First-principles data

We ran HSE06 hybrid DFT on the Be_Ga-F_i complex in hexagonal GaN (charge -1, spin 1/2, about Cs symmetry, nucleus: Ga with 4 N at 1.96 to 1.97 Å, 2.46 Å from the atom with the most spin) (remark: the isotropic part lacks core polarization) and found that its ⁶⁹Ga principal hyperfine coupling constant (smallest in magnitude) is -75.5 MHz, its ⁶⁹Ga principal hyperfine coupling constant (second largest in magnitude) is -83.7 MHz and its gallium-69 hyperfine parameter along the principal axis of strongest coupling is -84.7 MHz.
We ran HSE06 hybrid DFT on the C_O-Ge_Ga complex in β-Ga2O3 (C2/m, No. 12) (charge 0, spin 1/2, on the Ga site with 4 O at a mean 1.84 Å and the O site with 3 Ga at a mean 1.87 Å, about C1 symmetry, nucleus: Ga with 1 C at 1.93 Å and 5 O at 1.97 to 2.20 Å, 1.93 Å from the atom with the most spin) (remark: the isotropic part lacks core polarization) and found that its ⁶⁹Ga principal hyperfine coupling constant (smallest in magnitude) is -182 MHz, its ⁶⁹Ga principal hyperfine coupling constant (second largest in magnitude) is -195 MHz and its gallium-69 hyperfine parameter along the principal axis of strongest coupling is -197 MHz.
When the N_P-O_P complex in 3C-GaP (charge 0, spin 1/2, about Cs symmetry, nucleus: Ga with 1 N at 2.05 Å and 2 P at 2.43 Å, with the most spin) is calculated with HSE06 hybrid DFT (remark: the isotropic part lacks core polarization), the ⁶⁹Ga principal hyperfine coupling constant (smallest in magnitude) is 2263 MHz, the ⁶⁹Ga principal hyperfine coupling constant (second largest in magnitude) is 2271 MHz and the gallium-69 hyperfine parameter along the principal axis of strongest coupling is 2498 MHz.
When a Co_i center in ZB GaAs (charge +1, spin 1, about Td symmetry, nucleus: Ga with 4 As at 2.41 to 2.49 Å and 1 Co at 2.57 Å, 2.57 Å from the atom with the most spin, mean of 4 alike) is calculated with HSE06 hybrid DFT (remark: the isotropic part lacks core polarization), the ⁶⁹Ga principal hyperfine coupling constant (smallest in magnitude) is 0.85 MHz, the ⁶⁹Ga principal hyperfine coupling constant (second largest in magnitude) is 0.85 MHz and the gallium-69 hyperfine parameter along the principal axis of strongest coupling is -2.00 MHz.